First-principles data

compound; symmetry; theory; mixing energy relative to As and P in the R-3m structure [meV/atom]
AsP; R3m, rhombohedral; r2SCAN+rVV10; 45.78